Calculated properties

Pnma PtSi(101) on P-4m2 HgCdTe2(100) [zincblende (110)] was studied in r²SCAN+rVV10 with HSE06 band edges (remark: this method failed a lab check: a barrier's change between two metals on one substrate), where its n-type Schottky barrier height equals -0.0309 eV and its p-type Schottky barrier height equals 0.463 eV. cubic CdSe (110) covered by rhombohedral Ti₂O₃ (0001), fit 2 was studied in r²SCAN+rVV10, where its d_min (film–substrate) equals 2.42 Å and its interface dipole barrier equals -1.25 eV.